DFT results

Y₃Sn₇ (#65), (100) facet, 8.7 Å thick film by MS0 -> WF 3.89 eV